First-principles data

We ran DFT (r2SCAN) on the v(O)^0 defect in alpha-Zn2V2O7 [#15] (8f (0.22, 0.42, 0.11), under oxygen-rich growth conditions) and found that its formation energy of the unrelaxed defect is 5.24 eV and its total magnetic moment change ΔM is 0.0 μB.